Simulation summary

A Cl substitutional on O (next to 3 Mg and 1 Ti) in tetragonal TiMg2O4 (1 in every 16 substituted) was studied in DFT (LDA), where its theoretical maximum gap around the Fermi energy equals 3.440 eV and its theoretical E_LUMO − E_HOMO equals 0.000 eV.
Within DFT (LDA), a neutral vacant Al site (site 4 of 4) in Al4N3P (space group Pm) (+1.5% biaxial epitaxial strain on (001) (ordered-phase indexing), 32-atom simulation cell) (remark: doubtful) is found to have a theoretical maximum gap around the Fermi energy of 0.594 eV.
Within DFT-r2SCAN, the (100) facet of Ni2LuGe2 (space group I4/mmm) (film 8.1 angstroms in thickness) is found to have a theoretical energy gap of 0.00 eV.
A Zn substitutional on Al (site 1 of 3) in ordered In0.5Al1.5O3 (space group R3) (1 in every 12 substituted) was studied in DFT-PBE, where its a-axis lattice constant equals 5.036 Å, its lattice constant c equals 13.52 Å, its avg. dopant–NN distance (6 neighbors) equals 2.089 Å and its lattice volume change on a per-atom basis equals 1.686 %.
Al2ZnO4 spinel was studied in DFT-PBE, where its maximum zone-centre vibrational frequency of the computational cell equals 738.4 cm⁻¹.
Within RPBE, an O substitutional on F in cubic elpasolite VKRb2F6 (dopant: O, 16.7%) is found to have an electronic density of states near the Fermi level (within about 0.4 eV) of 0.040 states/eV per atom, a spin polarization near the Fermi level of 99.79 %, a total spin moment per cell of 1 μB and a maximum local spin moment of 0.707 μB.
Within DFT-PBE, the (100) facet of In4CuAg (space group I422) (film 10.2 angstroms in thickness) (remark: doubtful) is found to have an electronic density of states near the Fermi level (within about 0.2 eV) of 0.483 states/eV per atom.
The (010) facet of NiCoSi2 (space group Pmc21) (film 5.8 angstroms in thickness) was studied in DFT-PBEsol, where its WF equals 4.39 eV.